DFT results

Cu₃Mn₉C₂N (P-3m1) by AM05 -> net magnetic moment 1.3 μB/atom
PdCo₃GeSi₃ (R3), Pb replacing Ge, 1 in 4 by PET-OMat-S (machine-learned potential) -> substitution energy 2.4 eV
InAlN2 (P3m1), (11-20) surface, 9.9 Å film by HSE06@PBE -> electron affinity 4.0 eV
In2AlPSb2 (Imm2), (010) surface, 4.4 Å film by GGA-PBEsol -> mean distance to the nearest neighbour 2.574 Å, distance between the film's outermost nuclei 4.368 Å, shortest distance between two atoms 2.422 Å